First-principles data

Calculations on a surface Ru atom (bonded to H, O and 9 Ru, and to C of the adsorbate; 1.0 Å below the adsorbate-free surface's top heavy atom) beside the adsorbed product of the step RuCp2 → C10H9Ru* + H* (RuCp2 dissociates at a C-H bond of a ring) on Ru(0001) slab with an ordered (2×2) overlayer of O adatoms in threefold hcp positions (¼ monolayer) (adsorbate coverage of 0.99 per nm²) with r²SCAN+rVV10 (remark: the product may have lower forms) yield an interatomic distance between bonded Ru and H atoms of 1.84 Å, an interatomic distance between bonded Ru and O atoms of 2.06 Å, a minimum Ru–Ru bond length of 2.59 Å, a largest bond length d(Ru–Ru) of 2.85 Å and a bond length between surface Ru and adsorbate C of 2.07 Å. With r²SCAN+rVV10, we obtain for a surface Ru atom (bonded to H, 6 Al and 4 Ru; level with the adsorbate-free surface's top heavy atom; one of 2 alike) beside reacted PH3 (split into HP (on Ru) and 2 × H (on Ru)) on bare RuAl(110) (coverage 1.00 per nm²) (remark: other products may be lower) an interatomic distance between bonded Ru and H atoms of 1.85 Å, a shortest Ru–Al bond of 2.56 Å, a maximum Ru–Al bond length of 2.61 Å, a minimum Ru–Ru bond length of 2.94 Å and a largest bond length d(Ru–Ru) of 3.01 Å.